Computed values

Q: What does harmonic transition-state theory on r2SCAN+rVV10//rev-vdW-DF2 give for the reaction Sc(N(CH3)2)3* → Sc(CH3NCH2)(N(CH3)2)2* + H* on Al/Sc-terminated Al3Sc(111) precovered with 10.3 H per nm² (2.03 nm² cell) (remark: the same calculation in rev-vdW-DF2 missed its lab check on clean surfaces' barriers; the surface itself rearranges; may be too fast, as any rise to the separated fragments isn't counted)?
A: The base-10 logarithm of the forward reaction rate constant in s⁻¹ at 200 °C is 1.3, the base-10 logarithm of the forward reaction rate constant in s⁻¹ at 300 °C is 3.3 and the base-10 logarithm of the forward reaction rate constant in s⁻¹ at 400 °C is 4.7.

Task: estimate the harmonic transition-state theory on optB88-vdW//rev-vdW-DF2 result for the reaction Mo(PhEt)2* → Mo(PhEt)* + PhEt* on Mo(321) precovered with 7.8 H per nm² (1.67 nm² cell, PhEt: ethylbenzene) (remark: the same calculation in rev-vdW-DF2 missed its lab check on clean surfaces' barriers; an adsorbate's ring lies on the surface, and has nearly left its metal; DFT didn't follow the whole path; may be too fast, as any rise to the separated fragments isn't counted).
Answer: base-10 logarithm of the forward reaction rate constant in s⁻¹ at 200 °C 9.2, base-10 logarithm of the forward reaction rate constant in s⁻¹ at 300 °C 9.9 and base-10 logarithm of the forward reaction rate constant in s⁻¹ at 400 °C 10.4

Q: What does harmonic transition-state theory on r2SCAN+rVV10//rev-vdW-DF2 give for CH₃CHCHC* → CH₂CHCHC* + H* on the Si/Ti-terminated C54-TiSi₂(131) surface (lattice parameters a < b < c) (remark: the same calculation in rev-vdW-DF2 missed its lab check on barriers)?
A: The base-10 logarithm of the forward reaction rate constant in s⁻¹ at 200 °C is 6.9, the base-10 logarithm of the forward reaction rate constant in s⁻¹ at 300 °C is 8.0, the base-10 logarithm of the forward reaction rate constant in s⁻¹ at 400 °C is 8.7 and the log10 of the reverse rate constant in s⁻¹ at 300 °C, per site at unit coverages is 8.7.

Q: What does harmonic transition-state theory on r2SCAN+rVV10//rev-vdW-DF2 give for the reaction HfHCp(NH)Cl* → HfH(NH)Cl* + (Cp)* on Hf/N-terminated HfN(100) (remark: the same calculation in rev-vdW-DF2 missed its lab check on barriers; a much lower path may exist)?
A: The base-10 logarithm of the forward reaction rate constant in s⁻¹ at 200 °C is -4.7, the base-10 logarithm of the forward reaction rate constant in s⁻¹ at 300 °C is -1.5, the base-10 logarithm of the forward reaction rate constant in s⁻¹ at 400 °C is 0.7 and the log10 of the reverse rate constant in s⁻¹ at 300 °C, per site at unit coverages is 1.0.